Calculated properties

r2SCAN run on scandium indium molybdenum oxide ScInMoO₆ (Pbcn) finished: magnetic moment = 0.00 μB/atom
HSE06 run on Li3Nb4O7F (P63mc) finished: calculated E_g^dir = 2.06 eV, crystal density = 5.66 g/cc, signed distance to the hull of all other phases (positive above) = 94 meV per atom
HSE06 run on double perovskite InAgCs₂F₆ (Fm3̄m) finished: calculated electronic band gap = 4.14 eV
r2SCAN run on Dy2WO6 (C2/c) (remark: 4f moments left out) finished: magnetic moment = 0.00 μB/atom
DD-r²SCANH run on SiB4O8 (Pba2) finished: minimum direct energy gap less the fundamental gap with the dielectric-dependent hybrid DD-r²SCANH = 0.24 eV
HSE06 run on CsInTeO₃BrCl (P1̄) finished: calculated E_g^dir = 4.68 eV
Boltzmann equation in r²SCAN+U run on zinc manganese indium oxide ZnMnIn₄O₈ (F4̄3m), temperature: 300, grain: 50 finished: r2SCAN+U BTE mode-averaged phonon linewidth normalized by frequency at 300 K = 1.50 %, wave-like tunneling fraction of the lattice thermal conductivity at 300 K from the Boltzmann transport equation with r2SCAN+U = 2.65 %
r²SCAN+rVV10 run on titanium molybdenum carbide Ti₃MoC₃ (Cmcm) finished: magnetic moment = 0.00 μB/atom
HSE06+D3 run on LiAlC (P63mc) finished: calculated electronic band gap = 2.60 eV
PBEsol run on sodium aluminum dioxide (P2₁/c) (remark: without LO-TO splitting) finished: highest-frequency Γ mode without LO–TO splitting = 860 1/cm
r2SCAN run on lanthanum aluminum oxide La₂AlO₄ (I4/mmm) finished: E_form = -3.41 eV per atom
Boltzmann equation in r²SCAN run on cerium tin oxide CeSn₇O₁₆ (Fmmm), temperature: 300 finished: average κ_L at 300 K (BTE, r2SCAN) = 16.01 W/(m K), lowest directional κ_L at 300 K (r2SCAN) = 12.2 W/(m K), ratio of κ_L in the most conductive direction to that in the least conductive at 300 K (Boltzmann transport, r²SCAN) = 1.86, mean relative phonon linewidth at 300 K (BTE, r2SCAN) = 1.16 %
r2SCAN run on theta-Al2O3 (C2/m) finished: magnetic moment = 0.00 μB/atom
r2SCAN run on lithium indate (Pna2₁) finished: crystal density = 5.01 g/cc, signed distance to the hull of all other phases (positive above) = 77 meV per atom, cohesion energy = 4.29 eV per atom
r2SCAN run on Nb₄TaC₄N (C2/m) finished: bulk elastic modulus = 312 GPa
r2SCAN run on Si₄TeO₁₁(011̄2) surface (R3̄c) finished: surface energy per unit area = 1.08 J m⁻²
HSE06 run on lithium bismuth selenide LiBiSe₂ (Fd3̄m) finished: minimum vertical separation between the two lowest conduction bands near the CBM (HSE06, up to 5 eV) = 0.48 eV
r2SCAN run on Co-Ni-Ga compound Co₇Ni₈Ga (Pmm2) finished: E_form = -0.07 eV per atom
r²SCANh run on CuKSb₂Te₄ (R3m) finished: average volume per atom = 32.0 A^3/atom
r²SCAN+rVV10 run on Sn₂Sr₆NF (Fm3̄m) finished: crystal density = 4.72 g/cc, signed distance to the hull of all other phases (positive above) = -46 meV per atom, cohesion energy = 3.81 eV per atom
Meep, on PBEsol run on tantalum niobium oxide Ta₆Nb₄O₇ (P4/mmm), gap: HSE06 finished: reticle-induced offset in best focus between two pitches = 8.5 nm, contrast for dense lines and spaces on the mask = 93.8 %
r2SCAN run on zirconium tungstate (C2/m) finished: crystal density = 5.61 g/cc, signed distance to the hull of all other phases (positive above) = 42 meV per atom, cohesion energy = 6.69 eV per atom [experiment: ZrW2O8 (P213): density 5.072 g/cm³]
r²SCAN+rVV10 run on ScGeSbTe₄ (Pnma), temperature: 300 finished: highest principal lattice thermal conductivity (LTC) at 300 K from an r2SCAN phonon BTE calculation = 2.08 W/(m K), isotope-pure κ_ph at T = 300 K, averaged over directions (BTE, r2SCAN) = 1.21 W/(m K), four-phonon scattering rate of heat-carrying phonons normalized to their total rate at 300 K (Boltzmann equation, r2SCAN functional) = 10.4 %, thermal-conductivity-weighted median phonon mean free path at 300 K from r2SCAN BTE calculations = 15.2 nm, r2SCAN-BTE κ_l ∥ a at 300 K = 0.70 W/(m K), b-axis κ_l at T = 300 K obtained by solving the BTE with the r²SCAN functional = 2.08 W/(m K)
r2SCAN run on Hg₂As₃P (C2) finished: r2SCAN-BTE κ_l ∥ a at 300 K = 2.29 W/(m K), b-axis κ_l at T = 300 K obtained by solving the BTE with the r²SCAN functional = 1.28 W/(m K), κ_ph ∥ c (300 K, BTE, r2SCAN) = 1.81 W/(m K), thermal-conductivity-weighted median phonon mean free path at 300 K from r2SCAN BTE calculations = 27.1 nm, isotope-pure κ_ph at T = 300 K, averaged over directions (BTE, r2SCAN) = 1.60 W/(m K), four-phonon scattering rate of heat-carrying phonons normalized to their total rate at 300 K (Boltzmann equation, r2SCAN functional) = 16.0 %
r2SCAN run on gadolinium silver titanium oxide GdAgTi₂O₆ (Cmc2₁) finished: crystal density = 6.54 g/cc, signed distance to the hull of all other phases (positive above) = 47 meV per atom, cohesion energy = 6.29 eV per atom
r²SCAN+rVV10 run on AlSb (P63mc) finished: E_form = -0.23 eV per atom [experiment: AlSb (F-43m): formation enthalpy -12.034 kcal/mol (298 K)]
derived from first-order quasi-harmonic phonons in HSE06 (with r²SCAN's k-mesh correction) run on Mg4B6O13 (I-43m) finished: relaxation strength for thermoelastic damping at 300 K from HSE06 = 1.82 parts per thousand
r²SCANh run on copper tantalum oxide CuTaO₃ (R3̄c) finished: average volume per atom = 10.9 A^3/atom
r2SCAN run on ReTcO6 (Fm-3m) finished: crystal density = 6.03 g/cc, signed distance to the hull of all other phases (positive above) = 3 meV per atom, cohesion energy = 5.44 eV per atom, density of states at the Fermi level = 0.24 per eV per atom
r2SCAN run on Ag2Pd3O9 (Immm) finished: average volume per atom = 11.5 A^3/atom
an optimally tuned hybrid with spin-orbit coupling run on SbBO₆Te (P31c) finished: calculated electronic band gap = 5.21 eV
Boltzmann equation in r²SCAN run on BeCN₂ (Cmc2₁), temperature: 300 finished: lattice thermal conductivity (κ_xx + κ_yy + κ_zz)/3 at 300 K in r2SCAN = 89.0 W/(m K), 300 K lattice thermal conductivity (LTC) in the lowest-κ direction from r2SCAN Boltzmann transport calculations = 55.29 W/(m K), ratio of κ_L in the most conductive direction to that in the least conductive at 300 K (Boltzmann transport, r²SCAN) = 2.51, mean relative phonon linewidth at 300 K (BTE, r2SCAN) = 0.58 %, fractional contribution of intermode tunnelling to κ_ph at T = 300 K from the phonon Boltzmann equation in r2SCAN = 0.27 %